antipolar orthorhombic Pbca Hf₀.₅Zr₀.₅O₂ with a gadolinium cation fraction of 12.5% and a compensating oxygen-vacancy concentration of 3.12% of O sites (0 GPa, Hf₁₄Zr₁₄Gd₄O₆₂ quasirandom supercell, single configuration) was studied in HSE06 on r2SCAN+rVV10 geometries (remark: not checked against measurements; 4f levels left out), where its highest occupied level relative to that of the polar Pca2_1 phase, aligned at the anions equals -0.06 eV and its conduction-band offset relative to the polar Pca21 phase (anion-aligned) equals -0.05 eV.